{"compound": "ordered Mg0.375Zn0.625Se0.75Te0.25", "space_group": "P1", "method": "DFT-PBE", "remark": "doubtful: it includes the strain energy of another functional's geometry", "formation energy referenced to the Cm phases of Zn4Se3Te and Mg4Se3Te [meV/atom]": 10.09}